{"formula": "Au(111) on AlF3(11−20) (rhombohedral trifluoride structure)", "xc": "r2SCAN+rVV10", "interfacial distance [angstrom]": 2.91}
{"formula": "Mo(110) on top of BaO(110) (rock salt structure)", "xc": "r2SCAN+rVV10", "interfacial distance [angstrom]": 2.30}
{"formula": "Ir(001) on top of SiO2(100) (rutile structure)", "xc": "r2SCAN+rVV10", "interfacial distance [angstrom]": 3.05}
{"formula": "RuAl(110) on top of ZrO2(001) (tetragonal zirconia structure)", "xc": "r2SCAN+rVV10", "interfacial distance [angstrom]": 1.64}
{"formula": "Sb(0001) on top of BeO(10−10) (wurtzite structure)", "xc": "r2SCAN+rVV10", "interfacial distance [angstrom]": 3.22}
{"formula": "TiN(001) on top of Hf-terminated SrHfO3(101) (orthorhombic perovskite structure)", "xc": "r2SCAN+rVV10", "interfacial distance [angstrom]": 2.11}
{"formula": "Pd(001) on top of NaCl(001) (rock salt structure)", "xc": "r2SCAN+rVV10", "interfacial distance [angstrom]": 2.64}
{"formula": "Al3Sc(111) on BeO(10−10) (wurtzite structure)", "xc": "r2SCAN+rVV10", "interfacial distance [angstrom]": 2.40}
{"formula": "Bi(0001) on top of MgWO4(010) (wolframite structure)", "xc": "r2SCAN+rVV10", "interfacial distance [angstrom]": 2.86}
{"formula": "Ag(001) on top of PbWO4(101) (scheelite structure)", "xc": "r2SCAN+rVV10", "interfacial distance [angstrom]": 2.38}
{"formula": "Cu(001) on top of ZrO2(001) (baddeleyite structure)", "xc": "r2SCAN+rVV10", "interfacial distance [angstrom]": 1.64}
{"formula": "TiN(001) on top of Zr-terminated CaZrO3(010) (orthorhombic perovskite structure)", "xc": "r2SCAN+rVV10", "interfacial distance [angstrom]": 2.11}
{"formula": "Cu(001) on top of Ta2O5(100) (B-type pentoxide structure)", "xc": "r2SCAN+rVV10", "interfacial distance [angstrom]": 1.92}
{"formula": "Cu(111) on top of Ca-terminated CaSnO3(010) (orthorhombic perovskite structure)", "xc": "r2SCAN+rVV10", "interfacial distance [angstrom]": 2.26}
{"formula": "AgMg(110) on HfO2(210) (polar orthorhombic hafnia structure)", "xc": "r2SCAN+rVV10", "interfacial distance [angstrom]": 1.71}
{"formula": "Nb(110) on top of Ca-terminated CaZrO3(010) (orthorhombic perovskite structure)", "xc": "r2SCAN+rVV10", "interfacial distance [angstrom]": 2.39}